TcAlSi in I4mm / r²SCAN / bulk modulus B: 206 GPa
Mg2Ni3O8 in C2/m / r²SCAN+U / bulk modulus B: 160 GPa
NdCuSi in P63/mmc / r²SCAN / bulk modulus B: 94 GPa
Mg8B12O25Te in P-43m / r²SCAN / bulk modulus B: 173 GPa
Na12Nb4O15(O2) in P1 / r²SCAN / bulk modulus B: 62 GPa
SnB2O5 in P21/c / r²SCAN / bulk modulus B: 212 GPa
iron diboride (FeB2) in R-3m / r²SCAN / bulk modulus B: 226 GPa
Fe3Ni2Si3 in P63/mcm / r²SCAN / bulk modulus B: 194 GPa
BeAl2SnAs4 in I-42m / r²SCAN+rVV10 / bulk modulus B: 73 GPa
AlV2O4 in R3m / r²SCAN / bulk modulus B: 206 GPa
Ni7CoOSe15 in P1 / r²SCAN / bulk modulus B: 79 GPa
YbNiRhAs2 in P4/nmm / r²SCAN / bulk modulus B: 133 GPa
ZrTaIr2SnSb in P-4m2 / GGA-PBEsol / bulk modulus B: 180 GPa
Cu3Fe3Ga2Se8 in P-4 / r²SCAN / bulk modulus B: 67 GPa
Ir in P-3m1 / r²SCAN / bulk modulus B: 379 GPa; vs observed: Ir (fcc, Fm-3m): bulk modulus 355 GPa (300 K)
Pr2SnS5 in Pbam / r²SCAN / bulk modulus B: 74 GPa